Calculated properties

MgZn2F6 (P-31m), (10-10) surface, 13.3 Å film by r²SCAN+D4 -> E_vac − E_VBM 8.01 eV
BeZn4S3Te2 (R3m), (11-20) surface, 5.9 Å film by HSE12s -> E_vac − E_VBM 6.02 eV
HgInPSe (11-20) surface (No. 160), 6.3-Å-thick slab by DFT-PBEsol -> E_vac − E_VBM 5.35 eV
K2MgH4 (100) surface (No. 139), 10.0-Å-thick slab by r²SCAN+rVV10 -> E_vac − E_VBM 3.84 eV
InGaN2 (Pmc21), (100) surface, 8.3 Å film by DFT-r2SCAN -> E_vac − E_VBM 5.49 eV
KCaBiI6 (P312), (11-20) surface, 15.8 Å film by HSE12s -> E_vac − E_VBM 6.90 eV
YS2 (P21/c), (001) surface, 3.9 Å film by optB86b-vdW -> E_vac − E_VBM 6.38 eV
SrBe2P2 (100) surface (No. 139), 9.1-Å-thick slab by LAK -> E_vac − E_VBM 4.14 eV
Bi3InSb2Te9 (No. 8), sheet, 1L nanosheet by DFT (LDA) (remark: doubtful) -> E_vac − E_VBM 5.34 eV
Cu2HgSiS3Se (010) surface (No. 8), 7.8-Å-thick slab by HSE12s+SOC -> E_vac − E_VBM 6.65 eV
BaBi2O4 (R-3m), sheet, 1 layer by r²SCAN+rVV10 -> E_vac − E_VBM 4.75 eV
Na3Sr2CaSb2Bi (Amm2), (010) surface, 20.9 Å film by HISS -> E_vac − E_VBM 2.96 eV
BaGdO3 (10-10) surface (No. 167), 7.1-Å-thick slab by HSE12s (remark: doubtful: this k-mesh is coarse for a metal) -> E_vac − E_VBM 5.14 eV
rubidium calcium trichloride (100) surface (No. 140), 7.4-Å-thick slab by DFT-HSE06 -> E_vac − E_VBM 7.96 eV
GaBiO4 (100) surface (No. 65), 9.9-Å-thick slab by DFT-HSE06 -> E_vac − E_VBM 7.71 eV
CuP2BiSe6 (No. 148), sheet, thickness of 2 layers by HSE06+D3 -> E_vac − E_VBM 5.97 eV
ordered Mg0.5Hg0.5Se (110) surface (No. 122), 6.4-Å-thick slab by DFT-HSE06 -> E_vac − E_VBM 6.24 eV
Mg2AgAlS4 (I-42m), (100) surface, 14.2 Å film by PBEsol+D3(BJ) -> E_vac − E_VBM 6.04 eV
Lu2Zr2O7 (110) surface (No. 12), 10.9-Å-thick slab by r²SCAN+D3(BJ)-ATM -> E_vac − E_VBM 6.85 eV
Fr4TlBr5 (110) surface (No. 79), 16.0-Å-thick slab by LAK -> E_vac − E_VBM 5.19 eV
HfSnSSe3 (Pm), sheet, 2 layers by HSE06+D3(BJ) -> E_vac − E_VBM 6.52 eV
ordered Cd0.4Zn0.6Se (11-20) surface (No. 160), 8.2-Å-thick slab by DFT-r2SCAN -> E_vac − E_VBM 6.00 eV
potassium azide (11-20) surface (No. 166), 6.2-Å-thick slab by DFT-r2SCAN -> E_vac − E_VBM 4.79 eV
Al2MoO6 (P42/mnm), (001) surface, 17.1 Å film by DFT-PBEsol -> E_vac − E_VBM 5.22 eV
Cs5F4Cl (C2/m), (100) surface, 12.5 Å film by DFT (LDA) -> E_vac − E_VBM 4.61 eV
AgBi2Se3Cl (P21/m), (010) surface, 4.1 Å film by HISS -> E_vac − E_VBM 6.22 eV
MgPb2I6 (No. 12), sheet, thickness of 2 layers by HISS+SOC -> E_vac − E_VBM 6.69 eV
Mg2TaN3 (110) surface (No. 15), 14.9-Å-thick slab by DFT-HSE06 -> E_vac − E_VBM 4.85 eV
tellurium(VI) oxide (10-10) surface (No. 167), 4.3-Å-thick slab by HISS (remark: doubtful: the cells may differ in a second way, such as a distortion that only some of them made, so their differences needn't come from the stated change) -> E_vac − E_VBM 11.08 eV
InGaSeTe (No. 156), sheet, thickness of 3 layers by r²SCAN+D3(BJ) (remark: doubtful) -> E_vac − E_VBM 5.54 eV
BiNO4 (No. 39), sheet, thickness of 2 layers by HSE06+D3 -> E_vac − E_VBM 9.34 eV
Sr5SnSe6 (010) surface (No. 12), 19.6-Å-thick slab by DFT-r2SCAN -> E_vac − E_VBM 3.63 eV